Computed values

compound; method; remark; electronic reaction energy [eV]; reaction free energy with each gas at 1 bar (200 °C) [eV]; reaction free energy with each gas at 1 bar (300 °C) [eV]; reaction free energy with each gas at 1 bar (400 °C) [eV]
reaction MoHCp(CO)3(g) + 5 NH3(g) → Mo(s) + 5 HCN(g) + 3 CO(g) + 8 H2(g); rev-vdW-DF2; this method missed its lab check, putting depositions too far uphill; 12.93; 4.49; 3.13; 1.76